GAM run on Hf3Te2Se4 in Pm (remark: doubtful: it includes the strain energy of another functional's geometry) finished: energy of formation = -0.66 eV per atom
r²SCAN run on MgS in #186, arsenic dopant on a sulfur site (site 2 of 3), 1-in-24 replacement finished: lattice constant a = 4.006 Å, lattice constant c = 19.67 Å, mean distance from the doped site to its 4 nearest neighbours = 2.586 Å, change in volume per atom = 0.878 %
DFT-LDA run on Ru4Al5Ge in Cmmm (remark: doubtful: it includes the strain energy of another functional's geometry) finished: energy of mixing from Ru2Al3 and Ru2Ge3 in the I4/mmm structure = -19.44 meV/atom
GGA-PBEsol run on Fr2NaLi3P2 in Pm finished: mean distance from Na to its 6 nearest neighbours = 2.773 Å, mean distance from Li to its 6 nearest neighbours = 2.634 Å
r²SCAN run on Zr6IrSb2 in P31m, neutral Sb vacancy, 27-atom cell finished: density of states within about 0.4 eV of the Fermi level = 0.877 states/eV per atom
HSE run on RbGaP in C2/m, (010) surface, 7.9 Å film finished: electron affinity = 1.40 eV
r²SCAN run on Fe4Rh5Cu in P4/mmm, (101) surface, 11.7 Å film finished: work function = 4.02 eV
WC run on Ti2Nb2Mo2CoCu in #115 finished: density of states within about 0.4 eV of the Fermi level = 0.868 states/eV per atom, spin polarisation near the Fermi level = 2.07 %, largest spin moment on one atom = 0.534 μB
HSE run on B1 ZrC finished: density of states within about 0.4 eV of the Fermi level = 0.107 states/eV per atom
rev-vdW-DF2 run on La3Bi7, thin (010)-oriented layer, approx. thickness 13 Å, As instead of the outermost Bi finished: work function = 3.38 eV
r2SCAN+rVV10 run on MgLaCoAl2 in P4/mmm, Cu substituting for Co, 1 in 8 finished: density of states within about 0.4 eV of the Fermi level = 0.399 states/eV per atom
WC run on InGa3Al2P6 in #25, neutral gallium antisite on the phosphorus site (site 1 of 6), 24 atoms per supercell, pure elements as reference (remark: doubtful: it includes the strain energy of another functional's geometry) finished: defect formation energy = 2.58 eV